{"formula": "monoclinic HfO2", "sg": "P21/c", "case": "In on Hf's site next to S on O's site, charge 0, spin 1/2, on the O site with 3 Hf at a mean 2.08 Å, about C1 symmetry, nucleus: O with 4 Hf at 2.15 to 2.24 Å, 2.85 Å from the atom with the most spin", "xc": "DD-PBE0 on HSE06 geometries", "remark": "this charge is never the stable one", "¹⁷O Fermi contact term [MHz]": -12.1, "A_dip(¹⁷O) (A∥ = A_iso + 2A_dip) [MHz]": -5.94, "nuclear quadrupole coupling constant of ¹⁷O [MHz]": -0.61, "atomic spin population (Voronoi partitioning) [electrons]": 0.039}
{"formula": "monoclinic zirconium dioxide", "sg": "P21/c", "case": "Va_O-Si_Zr, charge -1, spin 1/2, on the O site with 3 Zr at a mean 2.09 Å, about C1 symmetry, nucleus: O with 1 Si at 1.72 Å and 2 Zr at 2.11 to 2.15 Å, 1.72 Å from the atom with the most spin", "xc": "DD-PBE0 on HSE06 geometries", "¹⁷O Fermi contact term [MHz]": -7.65, "A_dip(¹⁷O) (A∥ = A_iso + 2A_dip) [MHz]": -2.01, "nuclear quadrupole coupling constant of ¹⁷O [MHz]": -2.41, "atomic spin population (Voronoi partitioning) [electrons]": 0.028}
{"formula": "sapphire (aluminum oxide)", "case": "Zr_Al-La_Al, charge 0, spin 1/2, about C3 symmetry, nucleus: O with 2 Al at 1.83 Å, 1 Zr at 2.13 Å and 1 La at 2.48 Å, 2.13 Å from the atom with the most spin, mean of 3 alike", "xc": "HSE06 hybrid DFT", "¹⁷O Fermi contact term [MHz]": -0.85, "A_dip(¹⁷O) (A∥ = A_iso + 2A_dip) [MHz]": -3.56, "nuclear quadrupole coupling constant of ¹⁷O [MHz]": -3.61, "electric field gradient asymmetry parameter": 0.37, "atomic spin population (Voronoi partitioning) [electrons]": 0.044, "local p-channel spin population (PAW-sphere projection) [electrons]": 0.008}